DFT results

With r2SCAN+rVV10, we obtain for a free-standing ZrO2 slab (parent phase: polar orthorhombic Pca21, orientation: (001), cation layers: 6) (polar axis [001], (1×2) surface cell of 53 Å² with 1 × (OH⁻ adsorbed on the P+ surface, H⁺ on the P− surface)) (remark: not checked against measurements) a mean bond length ⟨d⟩ between OH and its 2 cation neighbours on the face with positive bound charge of 2.18 Å and a ⟨q_Bader⟩ for OH coordinated by 2 cations on the positive polar face of -0.66 e.
With r2SCAN+rVV10, we obtain for an unsupported 3-cation-layer HfO2 (-111) slab cleaved from the monoclinic P21/c phase (with 4 adsorbed H2O per face in a 44 Å² surface unit cell) (remark: not checked against measurements; some molecules are loosely bound and turn easily; sensitive to the arrangement of H) a mean bond length of OH with 2 nearest-neighbour cations at the face of higher vacuum energy of 2.16 Å, an average Bader charge q(OH) at sites with 2 nearest-neighbour cations on the face of higher vacuum level of -0.69 e, a mean Bader charge of H2O bound to no cations (at the face with the higher vacuum level) of -0.01 e, an average bond length d of H2O with 1 cation neighbor on the higher-vacuum-level side of 2.31 Å and an average Bader charge q(H2O) at sites with 1 nearest-neighbour cation on the face of higher vacuum level of 0.01 e.
With r2SCAN+rVV10, we obtain for a free-standing (001) film of 8 cation layers cut from monoclinic (P21/c) Hf0.5Zr0.5O2 (Hf and Zr in alternate planes, with 2 H2O taken up on each face per 27 Å² cell) (remark: not checked against measurements; sensitive to the arrangement of H) a mean bond length of OH with 2 nearest-neighbour cations at the face of lower vacuum energy of 2.18 Å, an avg. Bader charge of 2-fold cation-coordinated OH on the slab face with lower E_vac of -0.70 e, a mean d(cation–H2O) for H2O bonded to 1 cation on the face with lower E_vac of 2.34 Å and a mean q_Bader of H2O bound to 1 cation (face with lower E_vac) of 0.02 e.
Calculations on an unsupported (001) thin film of I41/amd anatase TiO2 with a thickness of 6 metal-atom layers (2×2 slab model with a 57 Å² cross section, 6 H2O added to each of its two faces) with r2SCAN+rVV10 (remark: not checked against measurements; some molecules are loosely bound and turn easily; sensitive to the arrangement of H) yield a mean bond length of OH with 2 nearest-neighbour cations at the face of lower vacuum energy of 2.05 Å, an avg. Bader charge of 2-fold cation-coordinated OH on the slab face with lower E_vac of -0.64 e, a mean Bader charge of H2O bound to no cations (at the face with the lower vacuum level) of -0.01 e, a mean d(cation–H2O) for H2O bonded to 1 cation on the face with lower E_vac of 2.13 Å and a mean q_Bader of H2O bound to 1 cation (face with lower E_vac) of 0.02 e.
Calculations on a β-Ga2O3(001) slab in vacuum (6 cation layers, bulk space group C2/m) (Miller indices referred to a 12.2 × 3.0 × 5.8 Å cell, 2×1 surface cell, 2 H2O adsorbed per 37 Å² cell on each surface) with r2SCAN+rVV10 (remark: not checked against measurements) yield a mean d(M–OH) for surface OH bonded to 2 cations of 1.93 Å and an average Bader charge of surface OH bonded to 2 cations of -0.65 e.
With r2SCAN+rVV10, we obtain for a free-standing (01-11) film of 6 cation layers cut from hexagonal (P-3m1) La2O3 (Miller indices referred to a 3.9 × 3.9 × 6.1 Å cell, 2×1 surface cell, 5 HF adsorbed per 55 Å² cell on each surface) (remark: not checked against measurements) a mean d(M–OH) for surface OH bonded to 2 cations of 2.44 Å, an average Bader charge of surface OH bonded to 2 cations of -0.72 e, a mean d(M–OH) for surface OH bonded to 3 cations of 2.46 Å, an average Bader charge of surface OH bonded to 3 cations of -0.71 e, a mean d(M–OH) for surface OH bonded to 5 cations of 2.73 Å and an average Bader charge of surface OH bonded to 5 cations of -0.77 e.